DFT results

oxygen vacancy (V_O) in low-density amorphous InGaZnO₄ (ρ = 5.24 g/cm³), 168-atom sample no. 4 by HISS + transition-state theory with r2SCAN prefactors (remark: a learned potential made the glass; not checked against measurements) -> Ea(D) of the defect (q = +2, 100–400 °C) 1.92 eV, log10 of the pre-exponential factor of the diffusion coefficient in cm²/s, q = +2, from 100 to 400 °C -2.4
amorphous indium zinc oxide (In:Zn = 1:2 in atomic ratio) with interstitial hydrogen, 156-atom sample no. 3 by DD-PBE0 + transition-state theory with r2SCAN prefactors (remark: a learned potential made the glass; the activation energy is too high, to judge by measurements) -> Ea(D) of the defect (q = +1, 100–400 °C) 1.47 eV, log10 of the pre-exponential factor of the diffusion coefficient in cm²/s, q = +1, from 100 to 400 °C -0.3
amorphous indium zinc oxide (In:Zn = 5:1 in atomic ratio) with interstitial hydrogen, 174-atom sample no. 1 by HSE06 + transition-state theory with r2SCAN prefactors (remark: a learned potential made the glass; the activation energy is too high, to judge by measurements) -> Ea(D) of the defect (q = +1, 100–400 °C) 1.09 eV, log10 of the pre-exponential factor of the diffusion coefficient in cm²/s, q = +1, from 100 to 400 °C -2.4
amorphous indium zinc oxide (In:Zn = 2:1 in atomic ratio) with interstitial hydrogen, 168-atom sample no. 8 by HSE06 (relaxed in HSE06) + transition-state theory with r2SCAN prefactors (remark: a learned potential made the glass; the activation energy is too high, to judge by measurements; corrected for the glass's own relaxation) -> Ea(D) of the defect (q = +1, 100–400 °C) 1.28 eV, log10 of the pre-exponential factor of the diffusion coefficient in cm²/s, q = +1, from 100 to 400 °C -0.7
oxygen vacancy in amorphous In–Ga–Zn–O (In:Ga:Zn = 1:3:6), 154-atom sample no. 7 by HISS + transition-state theory with r2SCAN prefactors (remark: a learned potential made the glass; not checked against measurements) -> Ea(D) of the defect (q = +2, 100–400 °C) 2.08 eV, log10 of the pre-exponential factor of the diffusion coefficient in cm²/s, q = +2, from 100 to 400 °C -1.8
interstitial H in amorphous In-Ga-Zn oxide (In:Ga:Zn = 1:2:1), 171-atom sample no. 4 by HISS + transition-state theory with r2SCAN prefactors (remark: a learned potential made the glass; the activation energy is too high, to judge by measurements) -> Ea(D) of the defect (q = +1, 100–400 °C) 1.27 eV, log10 of the pre-exponential factor of the diffusion coefficient in cm²/s, q = +1, from 100 to 400 °C -1.7
oxygen vacancy in amorphous In–Ga–Zn–O (In:Ga:Zn = 2:1:2), 161-atom sample no. 7 by HSE06 (relaxed in HSE06) + transition-state theory with r2SCAN prefactors (remark: a learned potential made the glass; not checked against measurements; the highest saddle's energy is only estimated) -> Ea(D) of the defect (q = +2, 100–400 °C) 1.35 eV, log10 of the pre-exponential factor of the diffusion coefficient in cm²/s, q = +2, from 100 to 400 °C -0.8
amorphous indium gallium zinc oxide (In:Ga:Zn = 2:1:3 in atomic ratio) with interstitial hydrogen, 162-atom sample no. 7 by HSE06 + transition-state theory with r2SCAN prefactors (remark: a learned potential made the glass; the activation energy is too high, to judge by measurements) -> Ea(D) of the defect (q = +1, 100–400 °C) 1.24 eV, log10 of the pre-exponential factor of the diffusion coefficient in cm²/s, q = +1, from 100 to 400 °C -1.4